First-principles data

RPBE//r²SCAN+rVV10 predicts that the etch reaction AlF3(s) + Htfac(g) → AlF2(tfac)(g) + HF(g) (tfac = trifluoroacetylacetonate) of solid AlF3 (R-3c) (remark: only r2SCAN+rVV10 has a lab check's verdict) has an overall reaction energy per atom removed of 1.08 eV.

ωB97M-V//r²SCAN+rVV10 predicts that the reaction Zr* + 4 F* + Htfac(g) → ZrF3(tfac)(g) + HF(g) (tfac = trifluoroacetylacetonate) at the added Zr atom (originally bonded to 6 F) on β-ZrF4(100) slab with one ZrF4 unit added (1.54 nm² surface cell) (remark: r2SCAN+rVV10 missed its lab check on which materials etch) has an overall reaction energy per atom removed of 1.85 eV.